Calculated properties

We ran PET-OMat-S (machine-learned potential) on rhombohedral TiAlO3 in #161 and found that its lowest q = 0 optical phonon frequency ν_opt (minus sign if imaginary) is 204.3 cm-1.
We ran DFT-r2SCAN on rhombohedral Ru2FeNiSi8 in #160 and found that its calculated band gap is 0.00 eV.